DFT results

Q: What does r2SCAN+rVV10 give for Nb2O5(100) with a CuAu(101) overlayer?
A: The spacing is 2.10 Å.

Q: What does r2SCAN+rVV10 give for tetragonal CsAgO(110) on top of rhombohedral CaCN2(11-20)?
A: The work of separation is 0.78 J/m², the shortest distance across is 2.31 Å and the interface dipole is -1.90 eV.

Task: estimate the r2SCAN+rVV10 with HSE06 band edges result for tetragonal AgAlSe2(103) covered by chalcopyrite CuAlTe2(103), coincidence cell 3 (remark: not checked against measurements).
Answer: valence offset (film less substrate) 1.00 eV and conduction offset (film less substrate) 0.80 eV

Task: estimate the r2SCAN result for the HfAl3/4H-SiC(000-1) interface.
Answer: interface energy 1.77 J/m²

Q: What does r2SCAN+rVV10 with dielectric-dependent hybrid r2SCAN band edges give for P-4m2 InGaAs2(112) [zincblende (110)] on P-4m2 AlInP2(100) [zincblende (110)], fit 3 (remark: not checked against measurements)?
A: The valence offset (film less substrate) is 0.81 eV and the conduction offset (film less substrate) is -0.97 eV.

Q: What does r2SCAN+rVV10 give for orthorhombic Zn2SnO4(011) [spinel (111)] on top of chalcopyrite MgGeP2(100)?
A: The work of separation is 2.24 J/m², the shortest distance across is 1.63 Å and the interface dipole is 1.37 eV.

Q: What does dielectric-dependent PBE0 give for the amorphous Ba0.6Al0.4O1.2/InGaAs2 interface (remark: a learned potential made the glass; this method failed its lab check)?
A: The theoretical insulator gap is 5.358 eV.

Q: What does r2SCAN+rVV10 give for Im-3m Fe(110) on 6H SiC(0001)B (remark: this method failed a lab check: work of separation)?
A: The work of separation is 4.22 J/m².

Task: estimate the r2SCAN result for crystalline Re3Hf/amorphous ZrO2, interfacial oxygen 4.5 nm⁻² (remark: a learned potential made the glass; this method failed its lab check).
Answer: effective work function 4.094 eV

Task: estimate the r2SCAN+rVV10 with HSE06 band edges result for TiAl(101) on HfO2(101) (tetragonal zirconia structure).
Answer: electron barrier 1.83 eV

Q: What does r2SCAN+rVV10 with HSE06 band edges give for the NaCl-type TbAs(100)/C-type Dy2O3(110) interface (remark: this method failed a lab check: a barrier's change between two metals on one substrate; 4f levels left out)?
A: The electron barrier is 1.72 eV and the hole barrier is 3.77 eV.

Task: estimate the r2SCAN+rVV10 result for trigonal ZrS2(0001) on top of hexagonal MoS2(0001).
Answer: work of separation 0.29 J/m², shortest distance across 3.41 Å and interface dipole 0.08 eV

Q: What does a dielectric-dependent hybrid+SOC give for the β-AlIn0.5Ga0.5O3/β-Ga2O3 heterojunction (substrate: β-AlIn0.5Ga0.5O3(−201))?
A: The electron barrier from the first layer into the second is -0.408 eV, the theoretical first layer's gap is 5.141 eV and the theoretical second layer's gap is 4.869 eV.

Q: What does HSE06+SOC give for the In0.5625Al0.4375As0.1875P0.75Sb0.0625/Ge heterojunction (substrate: GaAs(110))?
A: The hole barrier from the first layer into the second is -0.836 eV, the theoretical first layer's gap is 1.606 eV and the theoretical second layer's gap is 0.711 eV.

Task: estimate the r2SCAN+rVV10 with HSE06 band edges result for a Fe(110) contact to ML WSe2 (remark: this method failed a lab check: a barrier's change between two contacts, against spectra).
Answer: electron barrier 0.785 eV and hole barrier 0.964 eV

Q: What does r2SCAN+rVV10 with HSE06 band edges give for a PtTeSe/MoTe2 heterobilayer (remark: this method failed a lab check: barrier for holes)?
A: The hole barrier from the lower sheet into the upper is 0.321 eV.

Task: estimate the r2SCAN+rVV10 result for Nb(110) on CaO(001) (rock salt structure).
Answer: spacing 2.56 Å

Task: estimate the r2SCAN+rVV10 result for Nb2C(01−11) with an Al(001) overlayer (remark: this method failed its lab check).
Answer: work of separation 3.12 J/m², work of adhesion (at most twice the metal's surface energy) 2.39 J/m² and contact angle 0 degrees

Q: What does HSE06 give for Mo in place of Ti at the interface of TiC(111) on 4H-SiC(000-1) (3.05×10¹⁴ per cm²) (remark: an idealized interface; the same calculation in r2SCAN failed its lab check on Si and Ge)?
A: The energy relative to the main interface site (in place of Ti, in the third atomic layer of TiC) is 0.00 eV and the energy relative to the main interface site (in place of Ti, in the interior of TiC) is -0.05 eV.

Q: What does r2SCAN+rVV10 give for α-Co2Si(001) on top of rhombohedral GaBO3(10-14)?
A: The shortest distance across is 1.99 Å and the interface dipole is -0.50 eV.

Task: estimate the r2SCAN with HSE06 band edges result for Mo3Ni/amorphous SiO2 (remark: a learned potential made the glass; doubtful).
Answer: hole barrier 5.072 eV

Q: What does r2SCAN+rVV10 give for face-centered cubic Au(100) on top of monoclinic Ga2O3(100)?
A: The shortest distance across is 2.69 Å and the interface dipole is 0.73 eV.

Q: What does r2SCAN+rVV10 give for tetragonal VNi3(101) on top of cubic GaP(110) (remark: this method failed a lab check: work of separation)?
A: The work of separation is 3.47 J/m².

Task: estimate the r2SCAN+rVV10 result for I4/mcm Cr5B3(001) on Pnma Ru4Si3(001).
Answer: work of separation 5.23 J/m², shortest distance across 2.30 Å and contact potential -0.09 eV

Task: estimate the r2SCAN+rVV10 result for R-3m Bi4Se3(0001) on Pbam Ca2SnO4(010).
Answer: shortest distance across 2.36 Å and interface dipole 1.28 eV

Q: What does r2SCAN+rVV10 give for W(110) on CoO-ended PtCoO2(01−11) (delafossite structure) (remark: this method failed its lab check)?
A: The work of separation is 3.97 J/m², the work of adhesion (at most twice the metal's surface energy) is 3.97 J/m² and the contact angle is 89 degrees.

Task: estimate the r2SCAN result for the amorphous La0.6Mg0.4O0.79N0.34/GaN interface (remark: a learned potential made the glass).
Answer: insulator density 5.034 g/cm³ and insulator's optical permittivity 4.520

Task: estimate the r2SCAN+rVV10 with HSE06 band edges result for Si2N2O(110) with a Ru(0001) overlayer.
Answer: electron barrier 4.25 eV

Task: estimate the r2SCAN+rVV10 with HSE06 band edges result for the B35 CoSn(10-10)/2H delafossite AgAlO2(11-20) interface (remark: this method failed a lab check: a barrier's change between two metals on one substrate).
Answer: electron barrier 0.74 eV and hole barrier 2.14 eV

Task: estimate the r2SCAN+rVV10 with HSE06 band edges result for the rutile-type IrO2(100)/cubic BeSe(110) interface (remark: this method failed a lab check: a barrier's change between two metals on one substrate).
Answer: electron barrier 2.28 eV and hole barrier 1.06 eV

Task: estimate the r2SCAN+rVV10 result for hexagonal NaO(10-10) on top of orthorhombic YF3(010).
Answer: work of separation 1.65 J/m², shortest distance across 2.19 Å and interface dipole -1.71 eV

Q: What does r2SCAN give for VPd3 on BP(001)?
A: The interface energy is 0.54 J/m².